formula, symmetry, system, theory, remark, magnetic moment [μB per atom]
AlCoRu, "Cmcm, orthorhombic", (001) in-plane biaxial strain of +1.6%, r2SCAN+rVV10, -, 0.92
GdPd2In, Fm-3m, "+2% biaxial strain in the (001) plane, other dimensions held", DFT (r2SCAN), -, 1.83
Pb4Cr, "Im-3m, cubic", -, DFT-PBEsol, not the ground state, 0.66
RuLaCa2O6, "P-1, triclinic", -, r2SCAN+SOC, not the ground state, 0.30
Ga2VF4, "I4/mmm, tetragonal", -, DFT-PBEsol, -, 0.29
CrHf2N3, "Immm, orthorhombic", (001) in-plane biaxial strain of +1.5%, BLYP+SOC, -, 0.38
BaVNiP2, I-4m2, +1.6% biaxial strain in the (110) plane, optB88-vdW, -, 0.19
CoK2F2Br2, "C2/m, monoclinic", (001) in-plane biaxial strain of +1%, DFT-PBEsol, doubtful: the cell isn't fully relaxed, 0.43
V3TiO6, "R3, rhombohedral", -, DFT-PBEsol, -, 0.34
Mo4CoNb3, "P4/mmm, tetragonal", -, DFT-PBEsol, -, 0.17
MoHf3CN3, "Pm-3m, cubic", -, WC, -, 0.10
Ni4Pt, "I4/m, tetragonal", -1.5% strain applied along the [110] axis, DFT-PBEsol, -, 0.58